formula  space group  case  method  result
Li2BF5  Fddd  -  DD-r2SCANH  calculated largest eigenvalue gap in the neighborhood of the Fermi level 14.22 eV; calculated HOMO-LUMO energy gap ΔE<sub>HL</sub> 14.22 eV
Ba<sub>2</sub>VO<sub>4</sub>(001) surface  I4/mmm  6.6 Å thick film  hybrid DFT (HSE06)  calculated bandgap 1.90 eV